DFT results

L12 TiIr3 (Pm-3m), (311) surface, 5.8 Å film by GGA-PBEsol → surface energy 3.46 J/m²
ZnMgTe₂ (Pna2₁), (010) surface, 8.9-Å-thick slab by HSE06 → valence band maximum below the vacuum level 6.17 eV